DFT results

| crystal | space group | system | method | remark | average electron effective mass [m₀] |
|---|---|---|---|---|---|
| β-acetonitrile (C2H3N) | - | P = 2 GPa | HSE06+D3 | - | 1.03 |
| K3SiBr7 | P4/mbm | - | LDA | - | 0.88 |
| ordered Rb0.5K2Li0.5As | R-3m | - | HLE16 | - | 0.26 |
| C6H11AuCl2S3 | P212121 | +2% uniaxial strain along [001] | r2SCAN+D3(BJ)-ATM | - | 2.50 |
| LuWN3 | R3c | - | LDA | - | 0.54 |
| ordered MgPbS0.5Se1.5 | P3m1 | - | r2SCAN | - | 0.67 |
| Sc6WO12 | R-3 | - | r2SCAN | doubtful | 4.66 |
| BaPb5ZrO8 | Immm | - | PBEsol | - | 0.21 |
| CsAg2AuS2 | C2/c | in the RbAg2AuS2 lattice | PBEsol | doubtful | 0.42 |
| CH3N3O2S | P-1 | - | r2SCAN+D3(BJ)-ATM | - | 4.67 |
| LiAgIn2Sn2Se8 | Imm2 | - | r2SCAN | - | 0.14 |
| ordered ZnSiP1.5Sb0.5 | C2 | - | LDA | doubtful | 0.26 |
| SrCa2Te3 | C2/m | C2/m-type ordering | r2SCAN | doubtful | 0.36 |
| PdGeO3 | C2/m | - | MVS | - | 1.36 |
| C22H12N2O2S | P-1 | - | HSE06+D3(BJ) | doubtful | 4.88 |
| ordered BaCu2SnSe0.5S2.5Te | P1 | - | vdW-DF | - | 0.84 |
| Mg2Cd2Zn3S7 | Cm | - | PBEsol | - | 0.18 |
| PbHfS3 | R3c | ε_biax = -1.6% in the (0001) plane | PBEsol | - | 0.36 |
| C9H8ClNO3 | P-1 | - | r2SCAN+D3(BJ) | - | 3.59 |
| NbSe2Cl2 | - | 2D slab, uniaxially strained in-plane by +1%, normal to a shortest lattice vector | HLE17 | - | 1.42 |
| SrZnO2 | R-3m | - | r2SCAN+D3(BJ) | - | 0.54 |
| Cu3TaS3Te | R3m | uniaxial strain ∥ [1-100]: +2% | PBEsol | - | 1.15 |
| ordered Mg0.6Hg0.4Te | I-4m2 | - | HSE06 | - | 0.13 |
| BaRhO6I | P312 | P = 5 GPa | PBEsol | doubtful: two programs disagree under PBEsol | 1.48 |
| InSH | Pm | uniaxial strain ∥ [001]: -2% | r2SCAN+D4 | - | 0.33 |
| C4H4N8 | P21/c | at 1.5 GPa | HSE06+D3 | - | 1.54 |
| LiCoSi2O6 | R3 | - | PBEsol | - | 2.92 |
| ZnIn2GeO6 | R3 | - | r2SCAN | - | 0.21 |
| BSb | P42/mnm | [110]–[001] shear strain: +1.2% | PBEsol+D3(BJ) | - | 0.35 |
| RhC6N6H3 | P-31m | ε_biax = -2.4% in the (0001) plane | GLLB-SC | doubtful: the result may have an error that comes from the set-up or the analysis | 1.85 |
| Sn4H8N2S2 | C2/c | - | optB88-vdW | - | 0.74 |
| Al4B3As7 | Imm2 | - | WC | doubtful | 0.29 |